Simulation summary

At the TASK level, a substitutional nitrogen defect (N_O) near the interface of bixbyite In2O3(001) capped with amorphous Al2O3 (located in bixbyite-type In2O3 at a distance of 7.2 Å from interface 1) (remark: one site in one model; the defect moves or rebonds away from this site; an unsure charge correction; the same calculation in HSE06 missed its lab check) shows a +4/+2 transition level above the VBM of bixbyite In2O3 of 0.44 eV.